DFT results

compound	space group	method	E_f [eV atom⁻¹]	experiment
ZrCoGa	P-62m	r2SCAN meta-GGA	-0.5	-
Be15CdSi16As32	I-4	r²SCANh	-0.3	-
Nd5Bi3	P63/mcm	r²SCAN+rVV10	-1.0	-
Ti6AuZn	Fm-3m	r2SCAN meta-GGA	-0.2	-
KNb6S8	P-3	r2SCAN meta-GGA	-1.4	-
Li3MgAl2	P21/m	r²SCAN+rVV10	-0.1	-
SrHf(BO3)2	R-3	r²SCAN+rVV10	-3.2	-
Cu16OsMo7O32	P1	HSEsol	-1.2	-
Mo3Al2C	P4132	r²SCAN+rVV10	-0.2	-
HgIn2O4	Fd-3m	r2SCAN meta-GGA	-1.4	-
BaTb2O4	Pnma	r2SCAN meta-GGA	-3.6	-
Zr4MnCu	I422	r2SCAN meta-GGA	-0.1	-
NaCuTiS3	Pnma	r2SCAN meta-GGA	-1.2	-
Tl2CdSnTe4	I-42m	r²SCAN+rVV10	-0.4	-
YAl3N4	Cm	r²SCAN+rVV10	-1.5	-
NaVO2	R-3m	r2SCAN meta-GGA	-2.4	-
Al7Ti8NbN16	P-1	r2SCAN meta-GGA	-1.6	-
Sr3CdO	P4/mmm	r2SCAN meta-GGA	-1.3	-
Y3SnN2	P63/mmc	r2SCAN meta-GGA	-1.5	-
Ag2Cu2O3	I41/amd	r2SCAN meta-GGA	-0.5	-
CoAl24B7N32	P1	r2SCAN meta-GGA	-1.3	-
VOCl	Pmmn	r²SCAN+rVV10	-2.3	formation enthalpy = -607 kJ/mol (298 K)
Mn2ZnGa	P4/mmm	r2SCAN meta-GGA	-0.2	-
GeSeS	I212121	r²SCAN+rVV10	-0.3	-
Pd4Au3Pb	Fmmm	r2SCAN meta-GGA	-0.2	-
Ni3Sn-type La3Al	P63/mmc	r2SCAN meta-GGA	-0.3	-
NaGaO2	Pbca	r2SCAN meta-GGA	-2.1	-
AgCuCdGeSe4	I-4	r²SCAN+rVV10	-0.4	-
NaNb8O14	Pbam	r2SCAN meta-GGA	-2.6	-
NdCo2B2	I4/mmm	r2SCAN meta-GGA	-0.5	-
Zr3NiP2	Pnma	r2SCAN meta-GGA	-1.2	-
Ni4B3	C2/c	r2SCAN meta-GGA	-0.3	Ni4B3 (orthorhombic, Pnma): formation enthalpy = -179.1 kJ/mol (298 K)